K2(NO3)(N3) in Pmc2_1, no. 26; DFT-r2SCAN; electronic contribution to the dielectric constant from r2SCAN 2.40
LiAlTi2V2O8 in C222_1, no. 20; r2SCAN+U; max. atomic moment 1.96 μB; volume magnetization μ0M 0.00 T; energetic preference for ferromagnetism over the lowest-lying alternative ordering -143.2 meV per magnetic atom